crystal	case	method	remark	C_Q (e²qQ/h) of ²H [MHz]	ηQ
InGaZnO4 in a low-density amorphous state at 5.53 g/cm³	H atom (of a hydroxyl; nearest O at 0.986 and 1.96 Å; its O has Ga at 1.94 Å (which has 4 O), Zn at 2.08 Å (4 O), Zn at 2.11 Å (4 O)) at interstitial H (charge +1; as a hydroxyl; nearest metals Zn at 2.5 Å, Ga at 2.5 Å, Zn at 2.5 Å, Ga at 2.7 Å and Zn at 3.0 Å)	HSE06 on r2SCAN geometries	such values missed their lab check, which had only other elements; a learned potential made the glass	0.235	0.01